* HF/Mo(111) adsorption system: optB88-vdW//rev-vdW-DF2 (remark: the same calculation in rev-vdW-DF2 missed its lab check on binding energies) adsorption free energy in the harmonic approximation at 200 °C and 10 Pa 0.45 eV, adsorption free energy in the harmonic approximation at 300 °C and 10 Pa 0.65 eV, adsorption free energy in the harmonic approximation at 400 °C and 10 Pa 0.85 eV
* quartz (silicon dioxide) (No. 154), S-B pair (S_O–B_Si), charge -1, atom: Si with 3 O at 1.63 to 1.64 Å and 1 S at 2.04 Å, 2.0 Å from the defect: HSE06 ΔSCF on r2SCAN geometries (remark: such values missed their lab check; the frozen core may make Si's shifts 10 to 20% too large) Si 2p core-level shift relative to the perfect crystal -1.66 eV